H-covered Si(001)-2×1, strained by −1.5% in its plane, neutral Ge atom on Si's site, 2.29 nm² cell
functional: ωB97M-V//r²SCAN+rVV10
remark: r2SCAN+rVV10 missed its lab check
segregation energy from the ninth atomic layer to the sixth atomic layer (negative if favourable): 0.00 eV